compound & system & theory & remark & result \\
\hline
amorphous InGaZnO₄ generated with a cooling rate of 270 K/ps & In atom (neighbours O at 2.14, 2.15, 2.25 and 2.43 Å; nearest metal Zn at 2.86 Å; 3.22 Å from the defect) with the most spin in its sphere at an O vacancy holding one H (charge 0; as H on metal; the missing O was bonded to 2 In and 2 Zn; nearest metals Zn at 1.7 Å, Zn at 1.8 Å, Ga at 2.7 Å, In at 2.7 Å and Ga at 3.3 Å) & r²SCAN & a learned potential made the glass; it may ionize in a larger cell; this form is never the stable one in HSE06 & s-channel spin population in the atom's projector augmented-wave sphere 0.204 electrons; p-projected spin density integrated over the atomic PAW sphere 0.052 electrons; d contribution to the atomic spin moment inside the PAW sphere 0.002 electrons \\
Si-substituted Zn₀.₆₇Mg₀.₃₃O in the rocksalt structure (cation-site occupancy: 2.08% Si, 2.08% compensating vacancies) & zero external stress, random alloy modelled by one Zn₃₀Mg₁₆SiO₄₈ SQS & r²SCAN & the same calculation in r2SCAN+rVV10 missed its lab check & energy difference from the wurtzite phase, E − E_wurtzite 38.8 meV per formula unit \\
the aqueous oxidation of the Si-Si bond of SiF-Si at a corner of a ten-atom cage cut from silicon and capped with H, as on a (111) face (a cluster model of silicon) by H2SO5 & 3 further explicit waters, etchant at 1 mol/L, its parts already together, one-step oxidation & r2SCAN-D4/SMD//B3LYP-D4 & this method missed its lab check & Gibbs free energy of the reactant complex relative to the separated reactants at 25 °C 25.2 kJ mol⁻¹; ΔG‡ relative to separated reactants for 2 Si-O bonds forming, Si-Si bond breaking, O-O bond breaking and 2 H transfers, 25 °C 75.2 kJ mol⁻¹; relative free energy of the product complex (PC) at 25 °C, with the sum of the isolated reactants set to zero -459.0 kJ mol⁻¹ \\
c-boron nitride & H at an interstitial site adjacent to O at the N position, charge +1, spin 1/2, about C3v symmetry, nucleus: N with 4 B at 1.51 to 1.57 Å, 2.05 Å from the atom with the most spin, mean of 3 alike & HSE & this charge is never the stable one & ¹⁴N Fermi contact hyperfine constant 2.44 MHz; axial part b of the ¹⁴N hyperfine interaction (A∥ = a_iso + 2b) 2.78 MHz; ¹⁴N nuclear quadrupole coupling constant 0.62 MHz; asymmetry parameter of the electric-field-gradient (EFG) tensor 0.20; atomic spin population (Voronoi partitioning) 0.037 electrons; net s-electron spin within the atom's projector augmented-wave sphere 0.001 electrons \\
AlH(CH3)2 adsorbed on Al-terminated θ-CuAl2(001) precovered with 1.1 iPr-amd per nm² & 1.83 nm² cell, iPr-amd: N,N'-diisopropylacetamidinate & optB88-vdW//rev-vdW-DF2 & the same calculation in rev-vdW-DF2 missed its lab check on clean surfaces; the clean surface's cell may differ in width & weakening of adsorption relative to the clean surface (positive if weaker) -0.08 eV \\
β-phase Si₃N₄ (0001) surface with areal densities of 6.0 NH₂/nm² and 6.0 NH/nm² & band of the Si-N stretch of NH2 bonded to Si (mixed with the motion of the slab's own bonds; the higher in wavenumber of 2 such; 2 modes per cell) at the reacting site after the step N-HfCl(NH2)2* + NH3 → N-Hf(NH2)3* + HCl (earlier: HfCl4 binds at N-H and loses Cl as HCl, then NH3 replaces the grafted group's Cl with NH2, releasing HCl (twice)), 1.5 nm² per periodic cell & r2SCAN+rVV10 & the product may have lower forms & average interatomic distance in the bonds that stretch 1.719 angstrom; Cartesian harmonic force constant k coupling the two atoms along their bond 20.7 eV/Å² \\
otherwise H-covered 3C-SiC(001)-2×1 & reaction NH2* → NH* + H* (decomposition of an adsorbed fragment; the group's H moves to a surface Si atom that is bonded to its site) at the two atoms of one dimer (Si-NH2 and bare Si), in-plane supercell area 1.52 nm² & transition-state theory on rev-vdW-DF2//r2SCAN+rVV10 & r2SCAN+rVV10 missed its lab check on barriers; the reference surface relaxed to a lower form & base-10 logarithm of the barrier-crossing rate constant in s⁻¹ at 1100 °C 5.9; base-10 logarithm of the barrier-crossing rate constant in s⁻¹ at 1350 °C 7.1; base-10 logarithm of the barrier-crossing rate constant in s⁻¹ at 1600 °C 8.0 \\
H₂O₂ on PF₃-precovered Rh(111) (3.0 PF₃/nm²) & slab cell with a surface area of 1.01 nm² & rev-vdW-DF2 & - & net adsorbate charge (Bader partitioning of the electron density) 0.00 e; ΔΦ_ads 0.01 eV; wavenumber of the stiffest harmonic adsorbate mode 3467 cm-1 \\
additional B atom in a-Ti₃₇Al₂₇C₃₆ & averaged over cells, excluding ZPE & PBEsol on rescaled r2SCAN geometries & not checked against measurements; a most stable site has a host atom moved to another place, and a lower one may have been missed; a learned potential made the glass & solution energy per atom at the lowest-energy site, referenced to α-rhombohedral B -0.95 eV \\
clean anatase TiO₂(001) & etch step Cl2(g) → Cl (on 1 O and 1 Ti) + Cl (on 1 Ti), with the surface's Ti-O parted (Cl2 breaking its Cl-Cl bond), 1.28 nm² slab cell & HSE06-D3(BJ)//r2SCAN+rVV10 & not checked against measurements; the surface is metastable, as it has a lower form & energy of the product relative to the separated reactants -1.35 eV \\
a-InGaZnO (In:Ga:Zn = 2:1:3) & O atom (bonded to 2 In and 1 Ga; 3.82 Å from the defect) at interstitial H (charge +1; as a hydroxyl; nearest metals Zn at 2.4 Å, In at 2.7 Å, In at 2.7 Å, Zn at 2.9 Å and Zn at 3.0 Å) & LAK on r2SCAN geometries & such values missed their lab check; a learned potential made the glass & C_Q(¹⁷O) 4.41 MHz \\
the reaction CH3CH2I* → CH2CH2I* + H* on Ru(0001) precovered with 1.9 (MeCp) per nm² & 1.59 nm² cell & optB88-vdW//rev-vdW-DF2 & the same calculation in rev-vdW-DF2 missed its lab check on clean surfaces' barriers; the saddle is mainly another motion than the bond's breaking; the clean surface's cell may differ in width; the clean surface's value is doubtful; further bonds break past the saddle; the top lies below the separated reactants or products & change in transition-state energy from the clean surface, with both energies relative to the gas 0.12 eV \\
clean AlN(10-10) surface & ordered monolayer of the phosphonic acid C11H26NO3P (R-PO(OH)2 → RPO3H* + H*, R = 11-aminoundecyl, H* on a surface anion) & rev-vdW-DF2 & not checked against measurements; a small difference, which magnifies errors; at one density or more, protons moved, so the layer isn't quite the equation's product; at one density or more, the molecules pull a cation off the surface, and may etch it & differential reaction energy per molecule from 3.24 to 4.32 molecules/nm² (negative = favorable) -3.9 eV \\
one adsorbed germanium atom on a dimerized Si(100)-(2×1) surface whose dimer atoms each carry a single chlorine atom & - & GGA-PBEsol & not checked against measurements; the adatom is metastable, as it's lower once it enters or rearranges the surface & E_ad, free-atom reference (negative for exothermic adsorption) -2.309 eV \\
α-cristobalite SiO₂(101) with a single-silanol density of 4.9 nm⁻² & reaction O-H* + B(OMe)3 → O-B(OMe)2* + MeOH (first ligand exchange), A_cell = 1.63 nm² & HSE06-D3(BJ)//r2SCAN+rVV10 with a CCSD(T) cluster correction & r2SCAN+rVV10 missed its lab check on barriers & reaction barrier with respect to the adsorbed initial state 1.28 eV; energy of the activated complex with the isolated reactants taken as zero 0.34 eV; reverse barrier height measured from the adsorbed product state 1.10 eV; overall activation energy (maximum energy increase from any state to any later state, including desorption) 1.28 eV \\
HfO₂ on InGaZn₄O₇ (both amorphous) & O atom (bonded to 1 H at 0.98 Å, 2 Zn at 1.96 to 2.05 Å and 1 Hf at 2.31 Å; bonded to the added H; 0.8 Å into the amorphous InGaZn4O7 from the interface) at an O vacancy with added 2 H (charge +4; 0.5 Å into the amorphous InGaZn4O7 from the interface) in a stack & r2SCAN ΔSCF on HSE06 geometries & atoms' shifts narrowly missed their lab check; one small model of the interface; includes a wider rearrangement of the stack; an unsure alignment; atoms move off their sites; the passivant doesn't stay bonded at the defect; the defect has rebonded away from its first site & O 1s core-level shift relative to the same atom in the defect-free structure 2.52 eV \\